Task: estimate the WC result for Y4AsPSe3 (P-6m2) (remark: doubtful: it includes the strain energy of another functional's geometry).
Answer: mixing energy relative to Y₄As₂Se₃ and Y₄P₂Se₃ in the P6̄m2 structure -7.344 meV per atom